| compound | space group | system | method | E_surf [J/m^2] |
|---|---|---|---|---|
| MnCoIrSi | F-43m | (111)-oriented surface | DFT-r2SCAN | 2.3 |